When interstitial Mo in zinc-blende BP (F-43m) is calculated with hybrid DFT (HSE06), the distance from the Mo atom to its nearest neighbour, B (charge +2) is 2.05 Å, the distance from the Mo atom to its nearest neighbour, B (charge +1) is 2.02 Å and the distance from the Mo atom to its nearest neighbour, B (charge 0) is 2.06 Å. When an isolated neutral He–Lu atom pair (lowest electronic state found, relative to the separate atoms) is calculated with scalar-relativistic CCSD(T) (remark: not checked against measurements), the interaction energy (1.4 Å apart) is 4.623 eV, the interaction energy (1.5 Å apart) is 3.100 eV, the interaction energy (1.6 Å apart) is 2.107 eV and the interaction energy (3.25 Å apart) is 0.085 eV. We ran HSE06 on r2SCAN geometries on a Ga atom (bonded to 4 O; 3.85 Å from the defect) at an O vacancy (charge +2; the missing O was bonded to 2 In and 2 Zn; nearest metals Zn at 2.3 Å, In at 2.5 Å, Zn at 3.1 Å, Ga at 3.3 Å and In at 3.3 Å) in amorphous InGaZnO4 of low density (5.24 g/cm³) (remark: such values missed their lab check; a learned potential made the glass) and found that its quadrupole coupling C_Q of ⁷¹Ga is 16.3 MHz. When a substrate-free Hf0.5Zr0.5O2 film 6 cation layers thick, cut parallel to the (110) plane of the tetragonal P42/nmc crystal (indexed on a 3.6 × 3.6 × 5.2 Å cell, Hf and Zr in alternate planes, at +3% biaxial strain, bare, held to its symmetry) is calculated with HSE06 on r2SCAN+rVV10 geometries (remark: not checked against measurements; keeps its phase only while its symmetry is held; the k-mesh can miss a band edge), the ionisation energy (mean of both faces) is 7.74 eV, the electron affinity (mean of both faces) is 3.14 eV and the computed band gap (counting any surface states) is 4.61 eV. When the reaction of HCl with GeCl2(OH)–OGeH3 (model compound for GeO2) that cleaves the Ge–O linkage in aqueous solution (3 further explicit waters, etchant at 1 mol/L, its parts already together, associative path) is calculated with LC-ωPBE-D3(BJ)/SMD//B3LYP-D4 (remark: this method missed its lab check), the Gibbs energy of the reactant complex relative to the separated reactants (25 °C) is 12.4 kJ/mol, the Gibbs energy of the first transition state relative to the separated reactants (Ge-Cl forms, 25 °C) is 34.5 kJ/mol, the Gibbs energy of the first intermediate relative to the separated reactants (adduct, 25 °C) is 31.5 kJ/mol, the Gibbs energy of the second intermediate relative to the separated reactants (adduct, 25 °C) is 29.7 kJ/mol, the Gibbs energy of the third transition state relative to the separated reactants (Ge-O breaks, 25 °C) is 44.1 kJ/mol and the Gibbs energy of the product complex relative to the separated reactants (25 °C) is 24.2 kJ/mol. When [MoO2(H2PO4)2(H2O)2] dissolved in water (distorted octahedral, singlet, ligand bound by 2 phosphoryl O, protonated at phosphoryl O ×4; ligand, in any protonation state: phosphate) is calculated with B3LYP-D4/C-PCM with no outer waters, the highest harmonic wavenumber is 3756 cm-1. We ran DFT (r2SCAN) on a complex of a Ge substitutional on Si and Si on the N site in beta-Si3N4 (charge +3, Cs symmetry, local vibrational mode: the 2nd highest of 4, mostly of atoms other than the defect's Si, in a phonon gap) and found that its share of the mode's kinetic energy (on an N 1.74 Å from the defect's Si, the higher in share of 2 such) is 0.22, its share of the mode's kinetic energy (on an N 1.74 Å from the defect's Si, the lower in share of 2 such) is 0.17, its share of the mode's kinetic energy (on a nearby N) is 0.13, its share of the mode's kinetic energy (on an N 1.85 Å from the defect's Si) is 0.05 and its share of the mode's kinetic energy (on the defect's Si) is 0.04. We ran LAK on r2SCAN geometries on an O atom (bonded to 4 In; 3.59 Å from the defect) at an O vacancy holding one H (charge +1; as H on metal; the missing O was bonded to 3 In and 1 Zn; nearest metals Zn at 1.9 Å, In at 2.2 Å, In at 2.4 Å, In at 2.6 Å and In at 3.5 Å) in non-crystalline In–Ga–Zn oxide with [In]:[Ga]:[Zn] = 2:1:1 (remark: such values missed their lab check; a learned potential made the glass) and found that its quadrupole coupling C_Q of ¹⁷O is 2.48 MHz. We ran hybrid DFT (HSE06) on interstitial oxygen in a monoclinic HfO2(010) stack between Pt(111) electrodes (2.9 Å inside the electrode from interface 1, 9.4×10¹³ per cm²) (remark: one site in one model; run without spin; only its sign was checked against measurements) and found that its shift of the electron barrier (positive if the effective work function rises) is 0.03 eV. When a Zn atom (neighbours O at 1.89, 1.99 and 2.00 Å; H at 1.71 Å; nearest metal Zn at 2.72 Å; 1.71 Å from the defect) at an O vacancy holding one H (charge -1; as H on metal; the missing O was bonded to 1 In and 3 Zn; nearest metals Zn at 2.0 Å, Zn at 2.1 Å, Zn at 2.4 Å, In at 2.5 Å and Zn at 3.1 Å) in amorphous In-Zn-O with In:Zn = 1:3 is calculated with r2SCAN ΔSCF (remark: not checked against measurements; a learned potential made the glass; it may ionize in a larger cell; metals trap two of the electrons, and in HSE06 such forms are almost never as stable as charge +1; includes a lasting rearrangement of the glass; without the cell's charged background, about 0.2 eV higher per unit of positive charge), the core-level Zn 2p binding-energy shift (relative to its element's mean in the defect-free film) is 0.09 eV. We ran r2SCAN-D4//ωB97X-D3(BJ) on the gas-phase dissociative electron attachment e⁻ + TaCl4(OiPr) → TaCl4 + OiPr⁻ (remark: not checked against measurements) and found that its thermochemical threshold energy at 0 K is 2.50 eV. We ran ωB97M-V/SMD//B3LYP-D4 on the fourth intermediate in the aqueous cleavage of the Ti-O bond of Ti(OH)3-OTi(OH)3 (a cluster model of TiO2) by H2PO4⁻ (3 further explicit waters, etchant at 1 mol/L, a path on which the metal first binds the new group; at this point: with the bond whole and a new group other than water on the metal) and found that its Ti-O Wiberg bond order (bond to the leaving group) is 0.21, its intrinsic atomic orbital charge on the central Ti is 1.50 e and its intrinsic atomic orbital charge on the leaving O is -0.79 e. When the gas-phase dissociation Si(vinyl)3⁺ → Si(vinyl)2 + C2H3⁺ is calculated with ωB97M-V//ωB97X-D3(BJ) (remark: not checked against measurements), the dissociation energy at 0 K is 5.39 eV. When Cl⁻ production by DEA to gas-phase SiHFClBr with SiHFBr as the neutral fragment is calculated with PBE0-D3(BJ)//ωB97X-D3(BJ) (remark: not checked against measurements), the thermochemical threshold energy at 0 K is 1.18 eV. When one Ne atom on free-standing monolayer h-BN with a four-atom hole (one N and its three neighbours) whose 6 rim atoms each carry one H (at the transition state for passing through) is calculated with r2SCAN+rVV10, the harmonic wavenumber of the guest with the sheet held still (highest mode) is 280 cm-1 and the harmonic wavenumber of the guest with the sheet held still (2nd highest mode) is 215 cm-1. When interstitial H in rhombohedral MoS2 is calculated with r2SCAN+rVV10 with HSE06 band edges (remark: a lower state may be missing; a charge may not be stable; not checked against measurements), the transition level above valence band (+1/0) is 0.95 eV, the transition level below conduction band (+1/0) is 0.48 eV, the transition level above valence band (0/-1) is 1.14 eV and the transition level below conduction band (0/-1) is 0.29 eV. We ran HISS + one-dimensional multiphonon theory with HSE06 coupling on Tc on Hf's site in monoclinic HfO2 (P21/c) (net spin 1 μB at charge -2 and 0 μB at charge -3) (remark: one charge is never the lowest (negative U); a lower electronic state was found; the carrier changes its orbital on the way; one vibration describes it poorly; such values missed their lab check badly, and real capture can be far faster) and found that its direct multiphonon capture cross-section at 300 K (electron capture at charge -2) is 1.1e-24 cm². When the reaction HCl(g) → HCl(surface, split or whole) on pristine rutile SnO2(110) after adsorption of 1.6 HCl/nm² (1.29 nm² cell) is calculated with HSE06//r2SCAN+rVV10 (remark: not checked against measurements; sensitive to the slab's thickness), the mean reaction energy (from zero up to this coverage) is -2.21 eV and the mean reaction energy (from 0.8 per nm² up to this coverage) is -2.25 eV. When the first intermediate in the aqueous cleavage of the Si-Si bond of SiH-Si at a corner of a ten-atom cage cut from silicon and capped with H, as on a (111) face (a cluster model of silicon) by F⁻ (3 further explicit waters, etchant at 1 mol/L, associative path; at this point: adduct) is calculated with ωB97M-V/SMD//B3LYP-D4, the Si-Si Wiberg bond order (bond to the leaving group) is 0.85, the intrinsic atomic orbital charge on the central Si is 0.27 e, the intrinsic atomic orbital charge on the leaving Si is 0.10 e and the Si-F Wiberg bond order (new bond) is 0.17. When a Mo substitutional on Zr in monoclinic ZrO2 (net spin 1 μB at charge +1 and 2 μB at charge 0) is calculated with DD-r2SCAN (remark: from an extrapolated curve; such barriers missed their lab check, and real ones can be far lower), the classical capture barrier from the configuration-coordinate curves (electron capture at charge +1) is 0.95 eV. When the reaction BH2* → BH* + H* (decomposition of an adsorbed fragment; the group's H moves to a surface Si atom that is three or more bonds from its site, and its B atom bonds to a surface Si atom that is two bonds from its site) at the two atoms of one dimer (Si-BH2 and Si-H) on otherwise clean 2×1-reconstructed Si(001) under an in-plane strain of −3.0% (2.22 nm² cell) is calculated with transition-state theory on r2SCAN+rVV10 (remark: this method missed its lab check on barriers; a state with two lone dangling bonds may have a lower, spin-polarized form; the surface rearranged as it relaxed), the log10 of the rate constant of crossing the barrier in s⁻¹ (400 °C) is 0.6, the log10 of the rate constant of crossing the barrier in s⁻¹ (600 °C) is 3.6, the log10 of the rate constant of crossing the barrier in s⁻¹ (800 °C) is 5.5 and the log10 of the rate constant of crossing the barrier in s⁻¹ (1000 °C) is 6.8. When an antiparallel bilayer of boron phosphide on WS2 in AbA Ac stacking (sites lettered from the bottom, anions in capitals, strained to a common lattice) is calculated with HSE06-D3(BJ) on r2SCAN+rVV10 geometries (remark: not checked against measurements; sensitive to the layer spacing, which this method didn't relax), the energy relative to AbA Ba stacking is 38.70 meV per unit cell. When the reaction Si-N + H2O → Si-OH + H-N of one molecule with one Si-N bond in silicon-rich hydrogenated amorphous silicon nitride (SiN:H) with 13% H (modelled as Si52N56H16) (at one 1.75 Å bond picked as typical, with the attacked Si bonded to 1 H and 3 N, and the leaving N to 3 Si at angles of 108° and 125° to the bond) is calculated with rev-vdW-DF2 on r2SCAN+rVV10 geometries (remark: not checked against measurements; the glass is a bond-switching model; other bonds change too), the energy of the molecule beside the bond before it reacts (relative to the free gas and the empty glass) is -0.54 eV. When the gas-phase ligand exchange Cu(iPr-amd) + BH3 → CuH + BH2N(C(CH3)(NCH(CH3)2))(CH(CH3)2) (iPr-amd: N,N'-diisopropylacetamidinate) is calculated with transition-state theory with Eckart tunneling on PW6B95-D3(BJ)//ωB97X-D3(BJ) (remark: not checked against measurements; in ωB97M-V at 300 °C it's limited by collisions, so only an upper bound; overstated, as the saddle lies below the reactants; the pair may be trapped as a complex), the log10 of the rate constant in cm³ molecule⁻¹ s⁻¹ (100 °C, high-pressure limit) is -9.2, the log10 of the rate constant in cm³ molecule⁻¹ s⁻¹ (200 °C, high-pressure limit) is -9.2, the log10 of the rate constant in cm³ molecule⁻¹ s⁻¹ (300 °C, high-pressure limit) is -9.1 and the log10 of the rate constant in cm³ molecule⁻¹ s⁻¹ (400 °C, high-pressure limit) is -9.1. We ran B3LYP-D4/C-PCM on the first intermediate in the aqueous cleavage of the Ti-N bond of Ti(OH)3-NHTi(OH)3 (a cluster model of the oxidised surface of a nitride of Ti) by H2O2 (keeping its O-O bond) (3 further explicit waters, etchant at 1 mol/L, a path on which the metal first binds the new group; at this point: with the bond whole and a new group other than water on the metal) and found that its Ti-N distance (bond to the leaving group) is 2.160 Å. We ran optB88-vdW//r2SCAN+rVV10 on bis(cyclopentadienyl)dihydridomolybdenum adsorbed on amorphous MoO3 with 4.1 OH per nm² (a model of molybdenum's native oxide) (1.46 nm² cell) (remark: not checked against measurements; one patch of a glass that a learned potential made) and found that its molecular adsorption energy (negative if bound) is -2.05 eV. When atomic O adsorbed on bare tetragonal SrTiO3(001), SrO-ended (coverage 0.83 per nm²) is calculated with r2SCAN+rVV10 (remark: the real surface's reconstruction is left out), the deformation energy of the surface is 0.55 eV, the interaction energy of the deformed adsorbate and surface is -3.54 eV, the nonlocal dispersion term of the adsorption energy is -0.06 eV, the zero-point energy change on adsorption is 0.07 eV and the highest harmonic wavenumber of the adsorbate is 855 cm-1. We ran scalar-relativistic r2SCAN on an isolated system of two neutral fluorine atoms (lowest electronic state found, the interaction energy over the bare nuclei's repulsion) (remark: not checked against measurements) and found that its screening function (0.3 Å apart) is 0.222, its screening function (0.35 Å apart) is 0.179, its screening function (0.4 Å apart) is 0.143, its screening function (0.45 Å apart) is 0.114, its screening function (0.5 Å apart) is 0.0904 and its screening function (0.6 Å apart) is 0.0562. We ran transition-state theory on r2SCAN-D4//PBE0-D3(BJ) on the gas-phase reaction SeH(NH2) → Se + NH3 (remark: not checked against measurements; the products need a change of spin) and found that its log10 of the high-pressure rate constant in s⁻¹ (200 °C) is -3.2, its log10 of the high-pressure rate constant in s⁻¹ (300 °C) is -0.3 and its log10 of the high-pressure rate constant in s⁻¹ (400 °C) is 1.7. When gaseous IrClBr2 (name: dibromochloroiridium) is calculated with CCSD(T)//ωB97X-D3(BJ) (remark: not checked against measurements), the vertical ionization energy is 9.35 eV and the vertical electron affinity is 3.22 eV. When an O atom (bonded to 4 Zn; 3.19 Å from the defect) at interstitial H (charge -1; as H on metal; nearest metals Zn at 1.7 Å, Zn at 1.9 Å, Zn at 2.3 Å, Zn at 2.6 Å and Zn at 3.1 Å) in amorphous In-Zn-O with In:Zn = 1:5 is calculated with DFT (r2SCAN) (remark: not checked against measurements; a learned potential made the glass; usually not the lowest form at this charge; without the cell's charged background, about 0.2 eV higher per unit of positive charge; with the core hole its sign may differ), the initial-state O 1s binding-energy shift (relative to its element's mean in the defect-free film) is 0.18 eV and the initial-state O 1s binding-energy shift (relative to the same atom without the defect) is 0.09 eV. When In-doped rocksalt AlN with 50% of the cation sites substituted (stress-free, one quasi-random Al24In24N48 cell) is calculated with DFT (PBEsol) (remark: the same calculation in HSE06 missed its lab check), the computed band gap (counting any defect levels) is 1.62 eV.